Within HSE06@PBE, Ge3Si7 (Cm) (+2.4% uniaxial strain along [100], other dimensions held) is found to have a theoretical smallest direct gap of 1.212 eV.